Calculated properties

| crystal | space group | theory | result |
|---|---|---|---|
| HfHgNSb | P3m1 | PBE | mass per unit volume 8.222 g/cm³; average nearest-neighbor distance 2.301 Å; a-axis length 4.426 Å; c lattice constant 6.130 Å; mean distance between the Hf site and its first-shell neighbors 1.905 Å |
| Pt₂VSe₄Te₂ | C2/m | PBE | density of states within about 0.2 eV of the Fermi energy 0.551 states/eV per atom; spin polarisation in the vicinity of the Fermi level 61.97 %; largest local spin magnetic moment μ_spin 1.471 μ_B |